Computed values

F-43m AlSb(100) on P4/nmm BaHCl(001) | r²SCAN+rVV10 | W_sep: 0.51 J/m^2 | shortest interatomic distance across the interface: 2.41 Å | interfacial dipole: 1.24 eV
Ag(001) on Al-ended AlB2(0001) (aluminium diboride structure) | r²SCAN+rVV10 | W_sep: 2.20 J/m^2 | interfacial work of adhesion (bounded above by 2γ of the metal): 2.20 J/m^2 | contact angle: 46 degrees | interlayer distance at the interface: 2.04 Å
Imm2 Cu2GeTe3(010) on Fm-3m GeTe(110) | r²SCAN+rVV10 (remark: this method failed a lab check: work of separation) | W_sep: 0.68 J/m^2
orthorhombic P(010) on top of hexagonal MoSe₂(0001) | r²SCAN+rVV10 | W_sep: 0.38 J/m^2 | shortest interatomic distance across the interface: 3.47 Å | interfacial dipole: 0.08 eV
R3m BaTiO3(11-20) on R-3m Bi2Se3(0001) | r²SCAN+rVV10 | W_sep: 0.30 J/m^2 | shortest interatomic distance across the interface: 2.90 Å | interfacial dipole: -0.10 eV
film of Al(001) on Al-terminated Ta₂AlC(0001) (211 MAX structure) | r²SCAN+rVV10 (remark: this method failed its lab check) | W_sep: 2.53 J/m^2 | interfacial work of adhesion (bounded above by 2γ of the metal): 2.39 J/m^2 | contact angle: 0 degrees
C2/c CaAl4O7(100) on Cmce Bi2TeO6(110) | r²SCAN+rVV10 | W_sep: 2.29 J/m^2 | shortest interatomic distance across the interface: 1.77 Å | interfacial dipole: -1.53 eV
orthorhombic Sr₂Nb₂O₇(010) on top of cubic ZnSe(110) | r²SCAN+rVV10 | W_sep: 0.80 J/m^2 | shortest interatomic distance across the interface: 2.08 Å | interfacial dipole: -1.47 eV
Pm-3m SrTiO3(110) on F-43m ZnS(110) | r²SCAN+rVV10 | W_sep: 1.06 J/m^2 | shortest interatomic distance across the interface: 2.02 Å | interfacial dipole: -1.25 eV
film of Nb(110) on MgF₂(110) (rutile structure) | r²SCAN+rVV10 (remark: this method failed a lab check: a work of adhesion's change between two substrates) | W_sep: 0.83 J/m^2 | interfacial work of adhesion (bounded above by 2γ of the metal): 0.83 J/m^2 | contact angle: 132 degrees
Pt(001) on Ta2O5(111) (B-type pentoxide structure) | r²SCAN+rVV10 (remark: this method failed a lab check: a work of adhesion's change between two substrates) | W_sep: 1.10 J/m^2 | interfacial work of adhesion (bounded above by 2γ of the metal): 1.10 J/m^2 | contact angle: 124 degrees
hexagonal AlN(101̄0) on top of trigonal CaZn₂P₂(101̄1) | r²SCAN+rVV10 | W_sep: 1.17 J/m^2 | shortest interatomic distance across the interface: 1.99 Å | interfacial dipole: 0.32 eV
cubic MgPd(100) on top of tetragonal BaMoO₄(001) | r²SCAN+rVV10 (remark: this method failed a lab check: work of separation) | W_sep: 0.76 J/m^2
cubic YN(100) on top of SnSe(010) [Cmcm] | r²SCAN+rVV10 | W_sep: 0.67 J/m^2 | shortest interatomic distance across the interface: 2.19 Å | interfacial dipole: -1.05 eV
rhombohedral NaHF₂(011̄2) on top of InSe(0001) [P6₃/mmc] | r²SCAN+rVV10 | W_sep: 0.20 J/m^2 | shortest interatomic distance across the interface: 3.14 Å | interfacial dipole: -0.18 eV
tetragonal AlGaAs₂(100) [zincblende (110)] on top of cubic K₂O(111) | r²SCAN+rVV10 | W_sep: 0.31 J/m^2 | shortest interatomic distance across the interface: 3.33 Å | interfacial dipole: 2.15 eV